Simulation summary

ωB97M-V/SMD//B3LYP-D4 run on Sn–N bond breaking by HF2⁻(aq) in the SnF3-NHSn(OH)3 cluster model of an oxidized Sn nitride surface, alternative path (not the lowest found) with the incoming ligand adding to the metal first, 3 extra explicit waters, 1 M etchant (remark: this method missed its lab check; the metal has fewer neighbors than in many solids, so may react far more easily than its film; the metal may hold too few waters; ωB97M-V's barriers on metals are below measured ones; forms with a further bridge, which can be much lower, were left out) finished: overall free-energy barrier ΔG‡ (25 °C, largest climb from the reactants or any earlier minimum) = 118.9 kJ mol⁻¹
LDA run on layered hexagonal phase of GaN containing lithium at 8.33% and phosphorus at 8.33% of the cation sites, constrained to stay flat, fully relaxed, single Ga40Li4P4N48 SQS (remark: not checked against measurements) finished: a = 3.266 angstrom, unit-cell parameter c = 4.566 angstrom
r2SCAN run on a-Ga-Zn-O (cation ratio Ga:Zn = 5:1), H atom (neighbours Ga at 1.56 Å (which has 3 O), Zn at 2.11 Å (4 O); nearest O at 2.54 and 2.69 Å) at an O vacancy holding one H (charge +1; as H on metal; the missing O was bonded to 2 Ga and 1 Zn; nearest metals Ga at 1.6 Å, Zn at 2.3 Å, Ga at 2.8 Å, Ga at 2.8 Å and Ga at 3.2 Å) (remark: such values missed their lab check, which had only other elements; a learned potential made the glass) finished: ²H quadrupole coupling constant C_Q = 0.078 MHz, asymmetry η_Q of the quadrupole coupling tensor = 0.11
PBEsol run on Al3Sc (Pm-3m, No. 221), randomly distributed substitutional Ti on Sc sites, 2.9 defects per 100 lattice sites, i.e. 12% of the Sc sublattice finished: theoretical density = 3.14 g/cc, relative volume difference from the pristine crystal with the same number of sites (uncertain by 0.5 percentage points or more) = -1.4 %
HSE06-D3(BJ)//r2SCAN+rVV10 run on Si(100)-(2×1):Cl with one Cl on each dimer atom, etch step (*Si)SiCl3 + F(g) → *Si• + SiCl3F(g) (F• breaking the last Si-Si back bond; once the site has reacted with 2 Cl2), A = 1.18 nm² per surface cell (remark: this method missed its lab check on barriers; includes the strain of a crowded layer; no saddle was found; semilocal DFT tends to lower or remove radicals' barriers) finished: largest cumulative energy rise from any state to a later one on the reaction and desorption pathway = 0.39 eV
rev-vdW-DF2 on r2SCAN+rVV10 geometries run on amorphous phase of InGaZnO4, reaction In-O + NH3 → In-NH2 + H-O of one molecule with one In-O bond, single 2.12 Å bond chosen for low E_TS, 6 O around the attacked In, 1 Zn and 2 In around the leaving O, whose other bonds make 116° and 138° with this one (remark: the same calculation in r2SCAN+rVV10 missed its lab check on reaction energies; a learned potential made the glass; other bonds change too; the search is unsure in glasses with a metal) finished: energy of reaction from the separated gas molecule and glass, negative when energetically favored = 0.73 eV
LAK on r2SCAN geometries run on zinc-doped AlSb (F-43m) with a dopant concentration of 5.4×10²⁰ atoms/cm³ (3.12% of the aluminum replaced), ordered neutral dopants, r2SCAN+rVV10 lattice parameters of the pristine host, spin-orbit coupling neglected (remark: the same calculation in HSE06 missed its lab check) finished: calculated hole-induced band gap change in the pristine host (jellium model, equal carrier density) = 0.014 eV, hole optical effective mass (undoped host, same hole concentration, jellium background) = 0.422 m_0, unscreened free-carrier plasma energy of the dopant-free host under p-type jellium doping to the same carrier concentration = 1.32 eV
r2SCAN+rVV10 run on tetragonal (P42/nmc) HfO2 with Si on 3.12% of the cation sites and Ce on 3.12% of the cation sites, stress-free, one quasi-random Hf30SiCeO64 cell (remark: this method missed its lab check; the tetragonal cell is distorted, and is tetragonal only on average) finished: mean static dielectric constant at fixed strain = 29.5, smallest principal value of ε_r^S (static) = 18.9, middle principal static relative permittivity at fixed strain = 30.9, greatest principal value of the static relative permittivity tensor at zero strain change = 38.9
harmonic transition-state theory on rev-vdW-DF2 run on C–SiI2 bond scission in cyclo[CH(SiI2)CHCHCHCH]* giving (Cp)* + SiI2* on Sc/Si-terminated ScSi(010) (lattice axes c < a < b) (remark: this method missed its lab check on barriers; a reactant or product has no intact minimum; further bonds break past the saddle) finished: 200 °C forward rate constant, log10(k/s⁻¹) = 7.0, 300 °C forward rate constant, log10(k/s⁻¹) = 8.1, 400 °C forward rate constant, log10(k/s⁻¹) = 8.9
DD-RSH-CAM run on Al7BN8 (Cm, No. 8), lithium substitutional on boron, chemically ordered alloy finished: d_NN(Li–N) at q = -1 = 2.01 angstrom, distance of the Li atom from the lattice site, charge -1 = 0.30 angstrom, d_NN(Li–N) at q = -2 = 2.05 angstrom, distance of the Li atom from the lattice site, charge -2 = 0.06 angstrom
PBEsol run on Mg-for-Si substitution at the (113) twin interface in TiSi2 with the C54 structure, areal solute density 1/0.72 nm⁻², indices referred to a cell with a < b < c (remark: not checked against measurements; the fracture surfaces are metastable) finished: Rice-Wang change in work of separation per solute atom, solute left in its as-cleaved position (negative if embrittling) = -0.33 eV
PBEsol ΔSCF on r2SCAN geometries run on HfZrO4 (Pc), F on O's site next to La on Zr's site, polar orthorhombic phase, Hf and Zr in alternate (001) planes, charge 0, on the O site with 2 Zr at 2.04 to 2.16 Å and 1 Hf at 2.13 Å, atom: F with 1 Hf at 2.11 Å, 1 Zr at 2.21 Å, 1 La at 2.27 Å and 4 O at 2.33 to 2.70 Å, part of the defect (remark: such values missed their lab check, which had only other elements) finished: F 1s BE shift referenced to the fluorine-on-oxygen defect with charge +1 = -0.02 eV
PBEsol on HSE06 geometries run on MgO, pair made of a sodium substitutional on magnesium and a titanium substitutional on magnesium, charge 0, spin 1/2, about Cs symmetry, nucleus: Mg with 6 O at 2.08 to 2.13 Å, 2.98 Å from the atom with the most spin, mean of 2 alike finished: ²⁵Mg quadrupolar coupling constant C_Q = -1.55 MHz, net spin within the atom's Voronoi cell = 0.004 electrons
RPBE//rev-vdW-DF2 run on dissociation of adsorbed SiH2I2 into adsorbed SiHI2 and adsorbed H on the Si-terminated (011) surface of PtSi (b < a < c setting) precovered with 15.8 Si per nm², lateral cell area: 1.58 nm² (remark: the search may have missed a lower arrangement of the layer) finished: energy of the activated complex relative to the reactant in the gas phase = 0.84 eV
BEEF-vdW on rev-vdW-DF2 geometries run on bare rutile SnO2(110), ordered monolayer of the carboxylic acid C5H10O2 (R-COOH → RCOO* + H*, R = butyl, H* on a surface anion), 2.33 molecules per nm², 1 per cell (remark: not checked against measurements; sensitive to the slab's thickness) finished: ΔE_rxn per molecule (vs uncoated surface + gas, negative if favourable) = -2.48 eV
one-shot HSE06 on r2SCAN+rVV10 orbitals and geometries run on a free-standing (001) film of 6 cation layers cut from α-PbO2-type (Pbcn) GeO2, indexed on a 4.3 × 5.3 × 4.8 Å cell, 2×1 cell, with 2 H2O taken up on each face per 46 Å² cell (remark: not checked against measurements; sensitive to the arrangement of H) finished: change in ionization potential relative to the bare film (from the bulk VBM, averaged over both surfaces) = -1.46 eV
r2SCAN-D4/SMD//B3LYP-D4 run on H3O⁺-promoted hydrolysis of the Si–N bond of the Si3N4 model cluster Si(NHSiH3)(OH)2-NHSiH3 in water, associative pathway, 3 additional explicit waters, etchant concentration 1 mol/L (remark: this method missed its lab check; in ωB97M-V/SMD it lies below a neighboring minimum, so is no barrier from that side) finished: Gibbs free energy change from the isolated reactants to the second transition state (hydrogen transfer) at 25 °C = 23.4 kJ mol⁻¹
r2SCAN ΔSCF run on a-In-Ga-O (cation ratio In:Ga = 1:2), In atom (with a share of the trapped electrons; neighbours O at 2.12, 2.21, 2.23, 2.34 and 2.41 Å; nearest metal In at 2.78 Å; 2.61 Å from the defect) at interstitial H (charge -1; as a hydroxyl; nearest metals Ga at 2.4 Å, Ga at 2.6 Å, In at 2.6 Å, Ga at 2.7 Å and In at 3.0 Å) (remark: not checked against measurements; a learned potential made the glass; metals trap two of the electrons, and in HSE06 such forms are almost never as stable as charge +1; without the cell's charged background, about 0.2 eV higher per unit of positive charge) finished: indium 3d core-level binding energy minus its mean value in the film without defects = -0.28 eV
rev-vdW-DF2//r2SCAN+rVV10 run on a-Si2N2O (1.7 NH2 nm⁻², 3.4 OH nm⁻², 3.4 NH nm⁻²), etch step (*N)(*O)2Si(NH2) + HCl(g) → (*N)(*O)2SiCl + NH3(g) (HCl replacing NH2), Si site with initial bond lengths Si-O 1.63, 1.64 Å and Si-N 1.71, 1.72 Å, breaking the 1.71 Å bond, 1.18 nm² cell (remark: r2SCAN+rVV10 missed its lab check on barriers; a higher saddle may lie on the way; its edge-sharing tetrahedra may be unusually reactive; one patch of a glass that a learned potential made; one site of one small amorphous model; the saddle covers only a later part of the step; the surface is metastable, as it has a lower form) finished: relative TS energy (separated reactants = 0) = -0.19 eV
PBEsol on HSE06 geometries run on diamond (C), substitutional yttrium dopant, charge +2, spin 3/2, about C3v symmetry, nucleus: C with 4 C at 1.52 to 1.55 Å, 2.21 Å from the atom with the most spin, mean of 3 alike (remark: the ground state is unsure) finished: isotropic ¹³C hyperfine coupling constant = 7.51 MHz, ¹³C anisotropic hyperfine parameter b (A∥ = a + 2b) = 1.48 MHz, net spin within the atom's Voronoi cell = 0.034 electrons
HSE06 run on ferroelectric orthorhombic HfO2, pair made of a carbon substitutional on oxygen and a strontium substitutional on hafnium, ground-state configuration in each charge state (remark: the supercell may bias an open shell's anisotropy; not checked against measurements) finished: lowest principal value of the defect elastic dipole, q = -1, Fermi energy at the valence-band maximum (expansion positive) = 16.3 eV, middle eigenvalue of the elastic dipole tensor, charge state -1, E_F at the valence band maximum (positive for lattice expansion) = 23.7 eV, largest elastic dipole eigenvalue at charge -1, Fermi energy at the valence-band maximum (positive if the lattice expands) = 29.7 eV
LDA on r2SCAN+rVV10 geometries run on β-Ga2O3(001) slab in vacuum (6 cation layers, bulk space group C2/m), indexed with a = 12.2 Å, b = 3.0 Å, c = 5.8 Å, clean slab biaxially strained by -2% (remark: not checked against measurements) finished: surface energy per unit area (mean of both faces, relative to the equally strained crystal) = 1.71 J m-2, energy relative to the bulk β (C2/m) phase without strain = 324.5 meV per cation
LAK on r2SCAN geometries run on amorphous In-Zn oxide (In:Zn = 1:1), O atom (bonded to 2 In and 2 Zn; 2.95 Å from the defect) at an O vacancy holding one H (charge +1; as H on metal; the missing O was bonded to 1 In and 2 Zn; nearest metals Zn at 1.7 Å, Zn at 1.9 Å, In at 2.2 Å, Zn at 3.3 Å and Zn at 3.5 Å) (remark: such values missed their lab check; a learned potential made the glass) finished: C_Q(¹⁷O) = -1.39 MHz
RPBE//rev-vdW-DF2 run on dissociation of adsorbed Al(CH3)2Cl into adsorbed Al(CH3)Cl and CH3 on mixed Al/Ir-terminated IrAl(110) precovered with 3.9 aluminum atoms per nm², lateral cell area: 1.02 nm² (remark: the saddle is mainly another motion than the bond's breaking; further bonds break past the saddle) finished: energy of the activated complex relative to the reactant in the gas phase = -0.67 eV
r2SCAN on HSE06 geometries run on GaN, pair made of an arsenic substitutional on nitrogen and a calcium substitutional on gallium, charge +2, spin 1/2, about C1 symmetry, nucleus: As with 1 N at 1.88 Å and 2 Ga at 2.36 to 2.38 Å, part of the defect and with the most spin (remark: the isotropic part lacks core polarization; in a test radical the isotropic part was over 25% off the all-electron value) finished: ⁷⁵As isotropic hfcc = 105 MHz, ⁷⁵As anisotropic hyperfine constant b (A∥ = a + 2b) = 165 MHz
r2SCAN run on BN in the cubic F-43m structure with 3.12% of the B atoms replaced by Be (2.7×10²¹ cm⁻³), regularly spaced neutral dopants, constrained to the pristine r2SCAN cell (remark: not checked against measurements) finished: average relative change in lattice parameter for an unconstrained cell = 0.225 %, dopant lattice expansion coefficient β = (Δa/a)/N = 0.85 Å³, calculated E_g(strained) − E_g(unstrained) for the dopant-induced lattice strain alone = -0.009 eV
r2SCAN molecular dynamics run on WS2, W primary knock-on atom (PKA), 2H, atom with 6 S neighbours, 150-atom supercell, 0 K, lattice constants from r2SCAN+rVV10, PKA direction ≈3° from [10-10], 65° from the direction to a bonded neighbour, path passing 1.4 Å from the W atom 2.8 Å along it finished: maximum excursion d_max of the primary knock-on atom (PKA) following a recoil of 6.91 eV = 0.88 angstrom, maximum excursion d_max of the primary knock-on atom (PKA) following a recoil of 11.9 eV = 1.28 angstrom, maximum excursion d_max of the primary knock-on atom (PKA) following a recoil of 17.2 eV = 1.89 angstrom, maximum excursion d_max of the primary knock-on atom (PKA) following a recoil of 20.6 eV = 1.97 angstrom, maximum excursion d_max of the primary knock-on atom (PKA) following a recoil of 24.8 eV = 2.09 angstrom, maximum excursion d_max of the primary knock-on atom (PKA) following a recoil of 29.7 eV = 2.30 angstrom
r2SCAN run on Al_Zr point defect close to the interface of amorphous ZrO2 on amorphous Al2O3, distance to interface 1 = 1.3 Å, in a-ZrO2, O coordination number 7 (remark: one site in one model; the glass itself may hold the carrier; involves a charge at which the stack's own anions bond to each other; not converged with the cell's size; the same calculation in HSE06 missed its lab check) finished: +2/+1 CTL referenced to the VBM of amorphous ZrO2 = 0.28 eV, +1/-1 CTL referenced to the VBM of amorphous ZrO2 = 0.89 eV
PBEsol run on bare (110)-oriented Mo, band of the rock of CH3 bonded to C (the highest in wavenumber of 3 such; one mode per cell) at the reacting site after the step AlMe2(OiPr) → AlMe(OiPr)* + Me*, A_cell = 1.1 nm² (remark: not checked against measurements; the product may have lower forms) finished: per-cell infrared absorption intensity for light polarized normal to the surface = 3.8 km/mol
PBE0-D3(BJ)/SMD//B3LYP-D4 with 12 explicit outer waters run on dissociation of aqueous [Sn(C6H4O2)(OH)2(H2O)2] into H⁺ and [Sn(C6H4O2)(OH)3(H2O)]⁻, ligand, in any protonation state: catecholate (remark: the same calculation in ωB97M-V/SMD missed its lab check; the method's mean absolute error on like measurements is 2.2 log units) finished: negative base-10 logarithm of the acid dissociation constant at 25 °C = 3.9
HSE06 on r2SCAN geometries run on amorphous In-Ga-Zn-O (In:Ga:Zn = 2:3:1), Ga atom (bonded to 4 O; 3.71 Å from the defect) at an O vacancy (charge +2; the missing O was bonded to 1 In, 1 Ga and 1 Zn; nearest metals Zn at 2.3 Å, In at 2.4 Å, Ga at 2.6 Å, In at 3.0 Å and In at 3.2 Å) (remark: such values missed their lab check; a learned potential made the glass; includes a lasting rearrangement of the glass) finished: ⁷¹Ga quadrupolar coupling constant C_Q = -11.5 MHz
optB88-vdW//rev-vdW-DF2 run on Ru(CH3C(O)CHC(CH2)O)(acac) adsorbed on Al/Ru-terminated RuAl(110), acac: acetylacetonate (remark: the same calculation in rev-vdW-DF2 missed its lab check) finished: E_form using solid Ru and CH4, H2O and H2 gases as references = 8.97 eV